First-principles data

| compound | symmetry | system | functional | remark | result |
|---|---|---|---|---|---|
| tetragonal ScAl2Si | No. 123 | Sn substituting for Al (SnAl), 1 in 16 | r2SCAN+SOC | - | DOS within ~0.4 eV of E_F 0.370 states/eV per atom |
| Ta4N5 | I4/m | - | DFT-LDA | - | DOS within ~0.4 eV of E_F 0.200 states/eV per atom |
| monoclinic Y5CS5 | No. 12 | - | GGA-PBEsol | - | DOS within ~0.4 eV of E_F 0.193 states/eV per atom; Hill shear modulus 56.06 GPa; VRH Young's modulus 138.3 GPa; isotropic Poisson ratio (VRH) 0.234; v_L (polycrystal) 6.080 km/s; transverse wave speed c_T in a polycrystalline solid 3.583 km/s |
| Ca3MgPd8 | Cm | neutral Pd vacancy (site 4 of 4), 36-atom cell | rev-vdW-DF2 | - | DOS within ~0.4 eV of E_F 0.537 states/eV per atom |
| monoclinic Zr4N3 | No. 12 | neutral interstitial H (H_i), 42-atom cell | r²SCAN | - | DOS within ~0.4 eV of E_F 0.359 states/eV per atom |
| ScGe2 | C2/c | - | HSE | - | DOS within ~0.4 eV of E_F 0.331 states/eV per atom |
| Hf12IrPt3 | Fm-3 | - | r2SCAN-L | - | DOS within ~0.4 eV of E_F 1.068 states/eV per atom |
| rhombohedral Mg2YCu2Ge2 | No. 166 | - | DFT-LDA | - | DOS within ~0.4 eV of E_F 0.230 states/eV per atom |
| Mg2Pt6B | Fm-3m | neutral Mg vacancy, 36-atom cell | SCAN+rVV10 | - | DOS within ~0.4 eV of E_F 0.538 states/eV per atom |
| monoclinic HfSi2 | No. 15 | - | r2SCAN+SOC | - | DOS within ~0.4 eV of E_F 0.242 states/eV per atom |
| cubic V6IrGa | No. 200 | neutral vanadium antisite on the Ir site, 32-atom cell | r²SCAN | - | DOS within ~0.4 eV of E_F 0.883 states/eV per atom |
| monoclinic MoAl4 | No. 8 | Sn substituting for Al (SnAl) (site 6 of 7), 1 in 24 | r²SCAN | - | DOS within ~0.4 eV of E_F 0.279 states/eV per atom |
| orthorhombic Hf2Zn3Ga | No. 25 | - | HSE | - | DOS within ~0.4 eV of E_F 0.345 states/eV per atom |
| trigonal Hf3ZrBi2P2 | No. 156 | Sc substituting for Zr (ScZr), 1 in 4 | HISS | - | DOS within ~0.4 eV of E_F 0.264 states/eV per atom |
| monoclinic Sr3Ga2GeSi | No. 5 | Zn substituting for Ge (ZnGe), 1 in 5 | r²SCAN | - | DOS within ~0.4 eV of E_F 0.316 states/eV per atom |
| cubic SrNiO3 | - | neutral Sr vacancy (VSr), 40-atom cell | GGA-PBEsol | doubtful | DOS within ~0.4 eV of E_F 1.021 states/eV per atom; spin polarization near E_F -31.30 %; total spin moment m_s of the cell 6.837 Bohr magnetons; maximum atom-resolved spin moment 0.285 Bohr magnetons |
| NaCl-type ScSe | - | I substituting for Se (ISe), 1 in 16 | GGA-PBEsol | - | DOS within ~0.4 eV of E_F 0.626 states/eV per atom |
| Sr2PtNiO6 | R-3 | - | TASK | - | DOS within ~0.4 eV of E_F 0.508 states/eV per atom |
| TaMo3Se6Te2 | Cm | neutral Te-on-Mo antisite (site 1 of 3), 24-atom cell | rev-vdW-DF2 | doubtful: the average over energy may be far from the value at the Fermi level itself, and can even change the other way | DOS within ~0.4 eV of E_F 0.257 states/eV per atom |
| CrRh2Ni5 | Pbam | neutral Rh-on-Ni antisite (site 1 of 3), 32-atom cell | r²SCAN | - | DOS within ~0.4 eV of E_F 1.386 states/eV per atom |
| tetragonal Sr2MgAl7 | No. 115 | Ge substituting for Al (GeAl) (site 3 of 5), 1 in 28 | r2SCAN+rVV10 | - | DOS within ~0.4 eV of E_F 0.242 states/eV per atom |
| trigonal Mg3Y3IrCuZn | No. 143 | neutral Ir antisite on the Mg site (IrMg), 27-atom cell | r²SCAN | - | DOS within ~0.4 eV of E_F 0.698 states/eV per atom |
| trigonal Ba3Ru2NiO9 | No. 164 | Mn substituting for Ru (MnRu), 1 in 4 | GGA-PBEsol | not the ground state | DOS within ~0.4 eV of E_F 0.447 states/eV per atom; spin polarization near E_F 27.61 %; total spin moment m_s of the cell 14.18 Bohr magnetons; maximum atom-resolved spin moment 2.441 Bohr magnetons |
| tetragonal MgMoPt6 | No. 123 | neutral Pt vacancy (VPt) (next to 4 Mo and 8 Pt), 32-atom cell | HSE | - | DOS within ~0.4 eV of E_F 0.454 states/eV per atom |